rev-vdW-DF2 predicts that SiSbTe3 [Cm] (Cm order with 63% unlike pairs) has an E_form of -0.01 eV/atom.

PET-OMat-S (machine-learned potential) gives tetragonal FePt2Ni [I4/mmm] an E_form of -0.22 eV/atom.

r²SCAN+rVV10 gives ilmenite-type MgSnO3 [R-3] (remark: doubtful: it includes the strain energy of another functional's geometry) an E_form of -2.46 eV/atom.

PBEsol predicts that rhombohedral Sc2Pd4ZnIn [R-3m] has an E_form of -0.81 eV/atom.

r2SCAN predicts that hexagonal Sr3Ca3As4N2 [P-62m] has an E_form of -0.92 eV/atom.

r2SCAN gives Ta5BSn3 [P63/mcm] an E_form of -0.12 eV/atom.

AM05 predicts that tetragonal HgS [P42/mnm] has an E_form of -0.26 eV/atom. Measurements on HgS (phase not stated) find a formation enthalpy of -58.16 kJ/mol (298 K).

PET-OMat-S (machine-learned potential) predicts that tetragonal VHg5Ag2 [I4/mmm] has an E_form of 0.22 eV/atom.

PET-OMat-S (machine-learned potential) gives CuRuSi2 [P4/mmm] an E_form of -0.15 eV/atom.

PET-OMAD-S (machine-learned potential) predicts that tetragonal Sb2InSn [P4/mmm] has an E_form of -0.01 eV/atom.

r2SCAN gives trigonal CaRhO6Br [P312] (remark: doubtful: two programs disagree under PBEsol) an E_form of -0.95 eV/atom.

PBEsol gives orthorhombic Hf2PdN [Cmcm] an E_form of -1.27 eV/atom.

HSE06 predicts that Ni2CuIn4 [R-3m] has an E_form of -0.08 eV/atom.

r2SCAN gives tetragonal EuSe2 [I4/mmm] an E_form of -1.60 eV/atom.

r2SCAN gives NaLuO2 [I41/amd] an E_form of -3.09 eV/atom.

HSE06 gives monoclinic SrBa2PbTe4 [P2/m] an E_form of -1.61 eV/atom.

r2SCAN gives rhombohedral La5Y3Sb8 [R-3m] an E_form of -1.48 eV/atom.

r²SCAN+SOC predicts that rhombohedral Ta4C3P [R-3m] (remark: doubtful: it includes the strain energy of another functional's geometry) has an E_form of -0.68 eV/atom.

PBEsol gives monoclinic Ag4Zn2TiGeSe8 [C2] an E_form of -0.40 eV/atom.

PBEsol gives monoclinic In7GaAs4Bi4 [Pm] an E_form of -0.03 eV/atom.

PBEsol gives orthorhombic Ba2TiO3H [Immm] an E_form of -2.42 eV/atom.

LDA gives ScRu2Sb2 [I4/mmm] (remark: doubtful: it includes the strain energy of another functional's geometry) an E_form of -0.07 eV/atom.

r²SCAN+D4+SOC gives Ba6Au3Sb2As [C2/m] (C2/m order) (remark: doubtful: it includes the strain energy of another functional's geometry) an E_form of -1.08 eV/atom.

LDA gives orthorhombic Hf3Zr2MnGaSb2 [Amm2] (moments aligned ferromagnetically) (remark: doubtful: it includes the strain energy of another functional's geometry) an E_form of -0.32 eV/atom.